Computed values

With r²SCAN, we obtain for substitutional P on the Al site at the Σ5(310)[001] symmetric tilt grain boundary of CsCl-type NiAl (solute coverage 3.86 atoms/nm²) (remark: the solute changed the boundary's structure) a shortest P-Ni contact of 2.22 Å, a shortest P-Al contact of 2.39 Å, a Bader charge of the P solute of -0.89 e and an additional expansion perpendicular to the boundary plane vs. the clean boundary of -0.15 Å.